compound & case & theory & remark & ΔG_RC relative to isolated reactants (T = 25 °C) [kJ mol⁻¹] & relative Gibbs free energy of TS1 (Si-O bond forming and 2 H transfers, 25 °C, separated reactants set to zero) [kJ mol⁻¹] & free energy of the adduct intermediate relative to the isolated reactants at 25 °C [kJ mol⁻¹] & G_rel of the second TS (Si–H bond rupture with H transfer, 25 °C, zero at the isolated reactants) [kJ mol⁻¹] & relative free energy of the product complex (PC) at 25 °C, with the sum of the isolated reactants set to zero [kJ mol⁻¹] \\
\hline
the aqueous cleavage of the Si-H bond of Si(AsH2)(SiH3)(OH)-H (a cluster model of silicon with arsenic) by water & 3 further explicit waters, in pure water, associative path & ωB97M-V/SMD//B3LYP-D4 & this method missed its lab check & 15.9 & 100.6 & 98.5 & 101.5 & -67.7 \\